Task: estimate the r2SCAN meta-GGA result for CoBiTe in Pmn21.
Answer: density of electronic states g(E) within roughly 0.2 eV on either side of the Fermi level 0.387 states/eV per atom

Task: estimate the r2SCAN meta-GGA result for Fe2CoSn in F-43m.
Answer: density of electronic states g(E) within roughly 0.2 eV on either side of the Fermi level 0.819 states/eV per atom, Fermi-surface average of vF 3.205 10⁵ m/s, spin polarization around the Fermi energy -57.90 % and largest on-site spin moment 2.950 μB

Q: What does BEEF-vdW give for V6CN2 in P312, No. 149 (fixed Ta6CN2 cell)?
A: The density of electronic states g(E) within roughly 0.2 eV on either side of the Fermi level is 0.851 states/eV per atom.

Q: What does r²SCAN+SOC give for Fe3Al in Fm-3m (+1.2% biaxial strain in the (111) plane)?
A: The density of electronic states g(E) within roughly 0.2 eV on either side of the Fermi level is 0.866 states/eV per atom, the largest on-site spin moment is 2.635 μB and the magnitude of the largest atomic orbital magnetic moment is 0.072 μB.
When unstrained Fe3Al (D03, Fm-3m) is measured, the ordered moment is 1.46 μB (for Fe, 298 K, A site, neutron diffraction).

Q: What does r2SCAN meta-GGA give for Sc2N in P-3m1, No. 164 (fixed Sc2O cell)?
A: The density of electronic states g(E) within roughly 0.2 eV on either side of the Fermi level is 0.868 states/eV per atom and the Fermi-surface average of vF is 2.551 10⁵ m/s.

Q: What does SCAN+rVV10 give for GaYH6 in R-3m, No. 166 (-1% biaxial strain parallel to (0001))?
A: The density of electronic states g(E) within roughly 0.2 eV on either side of the Fermi level is 0.074 states/eV per atom, the strain energy is 1.314 meV/atom and the direction-averaged in-plane stress σip (positive for tension) is -1.964 GPa.

Task: estimate the HISS result for AlInCaGe2 in P3m1, No. 156 (fixed SrInAlGe2 cell).
Answer: density of electronic states g(E) within roughly 0.2 eV on either side of the Fermi level 0.032 states/eV per atom

Q: What does r²SCAN-L give for Al5PtCu4 in P4/mmm, No. 123?
A: The density of electronic states g(E) within roughly 0.2 eV on either side of the Fermi level is 0.241 states/eV per atom.

Task: estimate the DFT-LDA result for WRe2S5Te in P3m1 (on the lattice of WTa2S5Te).
Answer: density of electronic states g(E) within roughly 0.2 eV on either side of the Fermi level 0.580 states/eV per atom

Q: What does HISS+SOC give for In6Pt in P4/mmm, No. 123 (remark: doubtful)?
A: The density of electronic states g(E) within roughly 0.2 eV on either side of the Fermi level is 0.397 states/eV per atom.

Task: estimate the optB88-vdW result for fluorite-type NiSi2 (ε_[110] = +2%, uniaxial).
Answer: density of electronic states g(E) within roughly 0.2 eV on either side of the Fermi level 0.311 states/eV per atom, Fermi-surface average of vF 6.969 10⁵ m/s, strain energy 1.772 meV/atom and stress along the uniaxial loading direction (positive for tension) 2.178 GPa

Q: What does WC give for SnCoMn2 in F-43m, No. 216 (-1% biaxial strain parallel to (111))?
A: The density of electronic states g(E) within roughly 0.2 eV on either side of the Fermi level is 1.360 states/eV per atom and the Fermi-surface average of vF is 2.073 10⁵ m/s.

Q: What does DFT (PBEsol) give for Ru4GeSi in P4/mmm (on the lattice of Pt4GeSi)?
A: The density of electronic states g(E) within roughly 0.2 eV on either side of the Fermi level is 1.445 states/eV per atom, the directionally averaged bare plasma frequency is 6.672 eV, the ωp (basal plane) is 7.195 eV, the intraband plasma frequency ωp (E ∥ c) is 5.479 eV, the direction-averaged ρλ is 5.166 10⁻¹⁶ Ω m² and the ρ0λ within the basal plane is 4.473 10⁻¹⁶ Ω m².

Q: What does HSE03 give for CsCl-type FeSi (under an applied pressure of 9 GPa) (remark: doubtful: the average over energy may be far from the value at the Fermi level itself, and can even change the other way)?
A: The density of electronic states g(E) within roughly 0.2 eV on either side of the Fermi level is 0.099 states/eV per atom.

Task: estimate the r²SCAN-L result for Ti3Zr3Te4 in Amm2, No. 38 (remark: doubtful).
Answer: density of electronic states g(E) within roughly 0.2 eV on either side of the Fermi level 0.521 states/eV per atom

Task: estimate the DFT (PBEsol) result for NaSrBa2 in Pmmm, No. 47 (fixed Ba2SrCa cell).
Answer: density of electronic states g(E) within roughly 0.2 eV on either side of the Fermi level 1.154 states/eV per atom, Fermi-surface average of vF 2.850 10⁵ m/s, directionally averaged bare plasma frequency 2.579 eV and direction-averaged ρλ 28.16 10⁻¹⁶ Ω m²

Task: estimate the MS2 result for In4TaHf in P4/mmm, No. 123 (+2% (001) biaxial strain, out-of-plane dimension fixed).
Answer: density of electronic states g(E) within roughly 0.2 eV on either side of the Fermi level 0.516 states/eV per atom

Q: What does BLYP give for HfZrPtN in P-6m2?
A: The density of electronic states g(E) within roughly 0.2 eV on either side of the Fermi level is 0.744 states/eV per atom.

Task: estimate the HISS result for Ta3ZrVN5 in P3m1 (on the lattice of Ta3NbVN5).
Answer: density of electronic states g(E) within roughly 0.2 eV on either side of the Fermi level 0.146 states/eV per atom

Q: What does HSE06 hybrid DFT give for Mo2Nb in Cmcm, No. 63?
A: The density of electronic states g(E) within roughly 0.2 eV on either side of the Fermi level is 0.386 states/eV per atom.

Q: What does r²SCAN+D3(BJ) give for AlCuTe2 in R3m, No. 160?
A: The density of electronic states g(E) within roughly 0.2 eV on either side of the Fermi level is 0.054 states/eV per atom.

Task: estimate the HSE06 hybrid DFT result for In3Nb in I4/mmm, No. 139.
Answer: density of electronic states g(E) within roughly 0.2 eV on either side of the Fermi level 0.108 states/eV per atom, GH 63.89 GPa, Young's modulus E in the Hill approximation 159.3 GPa, c11 181.2 GPa, c12 91.33 GPa and c13 49.73 GPa

Task: estimate the r²SCAN+SOC result for NiMoHfSi2 in I-4m2, No. 119 (fixed HfCoNiSi2 cell).
Answer: density of electronic states g(E) within roughly 0.2 eV on either side of the Fermi level 0.650 states/eV per atom

Q: What does DFT (PBEsol) give for V2CSn MAX phase in P63/mmc?
A: The density of electronic states g(E) within roughly 0.2 eV on either side of the Fermi level is 0.738 states/eV per atom, the GH is 83.54 GPa, the Young's modulus E in the Hill approximation is 211.8 GPa, the c11 is 238.0 GPa, the c12 is 67.44 GPa and the c13 is 127.1 GPa.